PW91 predicts that a (100)-oriented slab of Li-Al compound LiAl₃ (~10 Å thick, outermost Al replaced by Pb) has a work function of 3.77 eV.
DFT (r2SCAN) predicts that a (11-20) slab of C₄NbSi₃ (R3m) (t_film = 4.7 Å) has a work function of 4.62 eV.
DFT-PBE predicts that a (001)-oriented slab of Li-Zn compound LiZn (~7 Å thick) has a work function of 3.32 eV.
r²SCAN+SOC predicts that the (010) surface of TiTaSi4 (Amm2) (5.3 Å film) has a work function of 4.68 eV.
DFT-PBE predicts that the (010) surface of SnIn (C2/m) (11.8 Å film) has a work function of 3.81 eV.
DFT-PBEsol predicts that a (110) slab of Co-Pt-Ni compound CoPt₂Ni (Pmmm) (t_film = 4.3 Å) has a work function of 5.40 eV.
DFT-PBEsol predicts that a (001) slab of lacunar spinel GaMo₄Se₈ (t_film = 15.2 Å) has a work function of 4.93 eV.
DFT-PBEsol gives a (110) slab of V-Au compound VAu₄ (I4/m) (t_film = 4.5 Å) a work function of 5.02 eV.
DFT (LDA) gives the (110) surface of HfTaC2 (P4/mmm) (9.0 Å film) a work function of 3.67 eV.
DFT-PBE predicts that the (10-10) surface of BiPd (P63/mmc) (11.1 Å film) has a work function of 4.21 eV.
DFT-PBE gives a (11-20) slab of titanium niobium nitride TiNbN₂ (P3m1) (t_film = 8.0 Å) a work function of 3.52 eV.
WC gives a (110)-oriented slab of cobalt disilicide (~11 Å thick, outermost Si replaced by Cu) a work function of 4.42 eV.
DFT-PBE gives a (100) slab of calcium palladium phosphide CaPd₂P₂ (I4/mmm) (t_film = 6.2 Å) a work function of 3.81 eV.
DFT-PBEsol predicts that Sb_Se in a sheet of platinum diselenide (Sb doping level: 12.5%) (remark: doubtful) has a work function of 5.54 eV.
rev-vdW-DF2 predicts that a two-dimensional structure of manganese nickel telluride MnNiTe₂ (R3m) (number of layers: 3) (remark: doubtful) has a work function of 4.51 eV.
DFT (LDA) predicts that the (110) surface of TiGeSi (Fdd2) (8.5 Å film) has a work function of 4.46 eV.
DFT-PBE gives a (111) slab of silver (Fm-3m) (t_film = 9.6 Å) a work function of 4.50 eV. As measured, the (111) surface of Ag (Fm-3m) has a work function of 4.46 eV (single crystal, (111) face).
PBE+D3(BJ) gives a two-dimensional structure of ordered Ta₀.₅Nb₀.₅SSe (C2/m) (number of layers: 1) a work function of 4.98 eV.
DFT-PBEsol gives a (100) slab of gallium antimonide (I-4m2) (t_film = 16.4 Å) a work function of 4.21 eV. As measured, GaSb (F-43m) has a work function of 4 eV (single crystal, (100) face, p-type).
DFT-PBE gives the (110) surface of Fe2Ni (I4/mmm) (8.8 Å film) a work function of 4.40 eV.
PW91 gives a two-dimensional structure of HfSeTe (P3m1) (number of layers: 1) a work function of 4.82 eV.
DFT (LDA) predicts that a two-dimensional structure of ordered ZrSnS₀.₅Se₃.₅ (Cm) (number of layers: 1) has a work function of 6.09 eV.
DFT-PBE predicts that a (001) slab of Ti-Al compound TiAl₄ (C2/m) (t_film = 10.2 Å) has a work function of 3.79 eV.
DFT (r2SCAN) predicts that a (010) slab of gadolinium yttrium germanide GdYGe₂ (Amm2) (t_film = 4.3 Å) has a work function of 3.65 eV.